First-principles data

According to DFT (r2SCAN), SnCl2·H2O (space group Pnma) has a crystal density of 3.12 g/cc, a decomposition energy (negative if stable) of 33 meV per atom and a cohesive energy (E$_{coh}$) of 3.30 eV atom⁻¹.

According to r²SCAN+rVV10, NiGeSi$_{2}$ (space group P$\bar{3}$m1) has a net magnetization of 0.00 Bohr magnetons per atom.

According to DFT-PBEsol, LaThSi2 (space group Cmcm) has a phonon-limited resistivity along the most conductive direction at room temperature of 31.11 μΩ-cm, a ratio of the resistivity along the least conductive direction to that along the most conductive of 1.63, a resistivity due to phonon scattering at 77 K, calculated with Ziman's formula of 5.84 μΩ-cm, a temperature coefficient of the phonon-limited resistivity at room temperature of 0.37 % per K, an electron momentum relaxation time at room temperature (Drude model) of 15.4 fs and a ħω_p (PBEsol) of 2.94 eV.

According to r²SCAN+rVV10, the sodium chromium arsenide Na$_{2}$CrAs (space group Cmcm) has a CBM effective mass of 0.43 m_e.

At the hybrid DFT (HSE06) level, the sodium lithium vanadium oxide NaLiV$_{2}$O$_{6}$ (space group C2/c) shows a calculated E$_{g}$^dir of 4.73 eV.

At the r²SCAN+rVV10 level, the neodymium platinum oxide NdPt$_{2}$O$_{4}$ (space group P4$_{2}$/mmc) (remark: 4f moments left out) shows a net magnetization of 0.00 Bohr magnetons per atom.

At the DFT (r2SCAN) level, the beryllium telluride BeTe (space group P6$_{3}$mc) shows a cell volume per atom of 22.6 Å³ per atom.

According to DFT (r2SCAN), the Li-Cd-Ga compound LiCdGa (space group Cmcm) has a net magnetization of 0.00 Bohr magnetons per atom.

At the hybrid DFT (HSE06) level, Hg2SbF7 (space group C2/m) shows a calculated E$_{g}$^dir of 2.73 eV.

At the r²SCAN+rVV10, for the best-conducting or the mean polarisation level, the sodium hafnium sulfide NaHfS$_{2}$ (space group R$\bar{3}$m) shows a photon energy at which the interband ε$_{2}$ reaches 1 for the best-conducting or the mean polarization of 2.93 eV and a lowest plasmon energy ħω_p (highest-conductivity or averaged polarization) of 1.99 eV.

At the r²SCAN+D4 level, the zinc gallium selenide ZnGaSe$_{2}$ (space group P3m1) shows a calculated band gap of 1.10 eV.

At the PBE, for the best-conducting or the mean polarisation level, the sodium beryllium arsenide Na$_{3}$Be$_{4}$As$_{4}$ (space group P$\bar{6}$m2) (wavelength: 1550, thickness: 10) shows a lowest plasmon energy ħω_p (highest-conductivity or averaged polarization) of 1.16 eV.

At the DFT (r2SCAN) level, the barium germanide BaGe$_{2}$ (space group P$\bar{3}$m1) shows a calculated band gap of 0.00 eV. As measured, BaGe2 (orthorhombic, Pnma) has a band gap of 1.0 eV.

At the r²SCAN, of the electrons alone level, BaICl (space group Pnma) shows a Δn of 0.015 and a refractive index of 1.926.

According to hybrid DFT (HSE06), Li3Bi3Se2S4 (space group C2/m) has a calculated band gap of 1.36 eV.

According to r²SCAN+D4, TaI$_{3}$F$_{6}$ (space group C2) has a cell volume per atom of 24.5 Å³ per atom.